rev-vdW-DF2 gives Pt(111) with subsurface interstitial O (the most weakly bound atom of an adsorbed layer of 4.2 O atoms/nm² (2 per cell), with the others left on the surface, most stable site up to 2.15 Å deep) a height of O above the clean surface's top atoms of -0.30 Å, a distance from O to the nearest Pt of 1.95 Å, a distance from O to the nearest other O of the layer of 3.92 Å and a Bader charge of O of -0.77 e. rev-vdW-DF2 predicts that interstitial O beneath the TiN(100) surface (the most weakly bound atom of an adsorbed layer of 5.6 O atoms/nm² (4 per cell), with the others left on the surface, most stable site up to 2.15 Å deep) (remark: a host atom moved far off its site) has a height of O above the clean surface's top atoms of -0.01 Å, a distance from O to the nearest N of 1.53 Å, a distance from O to the nearest Ti of 2.15 Å, a distance from O to the nearest other O of the layer of 3.06 Å and a Bader charge of O of -1.00 e.